DFT results

With rev-vdW-DF2, we obtain for SiH2I2 adsorbed on Ru/Si-terminated CsCl-type RuSi(110) precovered with 6.2 CO per nm² (0.97 nm² cell) (remark: it may split as it lands) a net Bader charge on the adsorbate of 0.03 e, a work function change on adsorption of -0.25 eV and a highest harmonic wavenumber of the adsorbate of 1657 cm-1.
With r2SCAN meta-GGA, we obtain for Hf_Ta substitutional defect in amorphous Ta40W35Si25 (mean over sites) (remark: not checked against measurements; a learned potential made the glass; only 2 sites gave a value; sites were chosen for an easy hop of the host's atom) a binding energy to a neighbouring Ta vacancy (positive if they attract) of 0.32 eV, a barrier to hop into a neighbouring Ta vacancy of 0.61 eV and an activation energy of the vacancy hop relative to Ta's own (barrier difference less binding) of -0.65 eV.